Crystal; Symmetry; Case; Functional; Remark; Result
rutile (TiO2); -; cobalt atom occupying a titanium lattice site, charge +1, spin 1, about C1 symmetry, nucleus: Ti with 6 O at 1.82 to 2.17 Å, 2.17 Å from the atom with the most spin; HSE06 hybrid DFT; "not checked against measurements; this charge is never the stable one; the sign means little, as η is near 1"; "⁴⁷Ti QCC 26.4 MHz; electric field gradient asymmetry parameter 0.96"
zincblende GaP; -; titanium atom occupying a gallium lattice site, charge -1, spin 1, about Td symmetry, nucleus: Ti with 4 P at 2.45 Å, part of the defect and with the most spin; HSE06 hybrid DFT; not checked against measurements; ⁴⁷Ti QCC 0.00 MHz
4H-SiC; P6_3mc; titanium-nitrogen pair (Ti_Si–N_i), 4H polytype, charge +2, spin 1/2, on the quasi-cubic site of Si, about Cs symmetry, nucleus: Ti with 5 C at 1.96 to 2.79 Å, 1 N at 2.15 Å and 2 Si at 2.64 Å, part of the defect, 2.15 Å from the atom with the most spin; PBEsol on HSE06 geometries; not checked against measurements; ⁴⁷Ti QCC 58.4 MHz
tetragonal SrTiO3; I4/mcm; Tc on Ti's site, charge +1, spin 1, about C1 symmetry, nucleus: Ti with 6 O at 1.89 to 2.01 Å, 3.91 Å from the atom with the most spin; r2SCAN on HSE06 geometries; "not checked against measurements; some of the distortion may be the host's own"; ⁴⁷Ti QCC -4.08 MHz
HfZrO4; Pc; fluorine-titanium pair (F_O–Ti_Hf), polar orthorhombic phase, Hf and Zr in alternate (001) planes, charge 0, spin 1/2, on the O site with 2 Hf and 1 Zr at a mean 2.11 Å, about C1 symmetry, nucleus: Ti with 6 O at 2.02 to 2.43 Å and 1 F at 2.15 Å, part of the defect and with the most spin; r2SCAN on HSE06 geometries; not checked against measurements; ⁴⁷Ti QCC 44.5 MHz
wurtzite AlN; P6_3mc; oxygen-titanium pair (O_N–Ti_Al), charge 0, spin 1, about Cs symmetry, nucleus: Ti with 3 N at 2.06 to 2.14 Å and 1 O at 2.16 Å, part of the defect and with the most spin; HSE06 hybrid DFT; not checked against measurements; "⁴⁷Ti QCC -11.4 MHz; electric field gradient asymmetry parameter 0.84"
polar orthorhombic HfO2; Pca2_1; fluorine-titanium pair (F_O–Ti_Hf), charge +2, spin 1/2, on the O site with 3 Hf at a mean 2.10 Å, about C1 symmetry, nucleus: Ti with 6 O at 1.88 to 2.10 Å and 1 F at 2.47 Å, part of the defect, 2.1 Å from the atom with the most spin; PBEsol on HSE06 geometries; "not checked against measurements; the electron may be partly the host's own"; ⁴⁷Ti QCC 44.9 MHz
MgO; Fm-3m; titanium-vacancy pair (Ti_Mg–Vac_O), charge -1, spin 3/2, about C4v symmetry, nucleus: Ti with 5 O at 2.23 to 2.36 Å, part of the defect and with the most spin; PBEsol on HSE06 geometries; "not checked against measurements; not a gapped ground state in this method"; ⁴⁷Ti QCC 11.2 MHz